DFT results

reaction Mo(N(CH3)2)* + O* → Mo(CH3NCH2)* + OH* on Mo(110) by RPBE//rev-vdW-DF2 (remark: this method puts whole depositions too far uphill) → ΔE of reaction with adsorbates at infinite separation 0.56 eV